ZrSi2O6 (space group C222), -2% uniaxial strain along [100] | HSE06@PBE | theoretical direct gap Eg,dir 6.889 eV